Computed values

- freestanding HfO₂ membrane with (111) faces and 5 cation layers, derived from the cubic Fm-3m polymorph, with 2 H2O taken up on each face per 44 Å² cell: r2SCAN+rVV10 (remark: not checked against measurements; the film left that phase as it relaxed, and what it became depends on the search; sensitive to the arrangement of H) effective co-ordination number of cation layer 1, counting inwards from the face whose vacuum level is higher 6.3, effective co-ordination number of cation layer 2, counting inwards from the face whose vacuum level is higher 6.4, effective co-ordination number of cation layer 3, counting inwards from the face whose vacuum level is higher 6.4, effective co-ordination number of cation layer 4, counting inwards from the face whose vacuum level is higher 6.2, effective co-ordination number of cation layer 5, counting inwards from the face whose vacuum level is higher 6.0
- free-standing Hf₀.₅Zr₀.₅O₂ slab (parent phase: tetragonal P42/nmc, orientation: (112), cation layers: 8), indexed on a 3.6 × 3.6 × 5.2 Å cell, Hf and Zr in alternate planes, with 1 NH3 taken up on each face per 37 Å² cell: r2SCAN+rVV10 (remark: not checked against measurements; it may have no barrier to the lower form; sensitive to the arrangement of H; only metastable) effective co-ordination number of cation layer 1, counting inwards from the face whose vacuum level is higher 5.7, effective co-ordination number of cation layer 2, counting inwards from the face whose vacuum level is higher 6.1, effective co-ordination number of cation layer 3, counting inwards from the face whose vacuum level is higher 7.1, effective co-ordination number of cation layer 4, counting inwards from the face whose vacuum level is higher 6.3, effective co-ordination number of cation layer 5, counting inwards from the face whose vacuum level is higher 6.5, effective co-ordination number of cation layer 6, counting inwards from the face whose vacuum level is higher 6.5
- a free-standing (10-10) film of 10 cation layers cut from α (corundum, R-3c) Ga2O3, indexed on a 5.0 × 5.0 × 13.4 Å cell, with 3 HF taken up on each face per 67 Å² cell: r2SCAN+rVV10 (remark: not checked against measurements) effective CN in cation plane 1, numbered from the surface inward and averaged over both faces 4.7, effective CN in cation plane 2, numbered from the surface inward and averaged over both faces 5.4, effective CN in cation plane 3, numbered from the surface inward and averaged over both faces 5.5, effective CN in cation plane 4, numbered from the surface inward and averaged over both faces 5.7, effective CN in cation plane 5, numbered from the surface inward and averaged over both faces 5.7
- free-standing rutile (P42/mnm) TiO₂(101) slab with 6 cation layers, 2×1 cell, with 1 × (3 O replaced by 2 N) on each face per 50 Å² cell: r2SCAN+rVV10 (remark: not checked against measurements) effective CN in cation plane 1, numbered from the surface inward and averaged over both faces 4.4, effective CN in cation plane 2, numbered from the surface inward and averaged over both faces 5.2, effective CN in cation plane 3, numbered from the surface inward and averaged over both faces 5.7